First-principles data

formula & space group & case & theory & volume [Å³ per atom] \\
\hline
Nb2W5 & C2/m & -1.5% biaxial strain in the (010) plane & MACE-MPA-0 (machine-learned potential) & 16.4 \\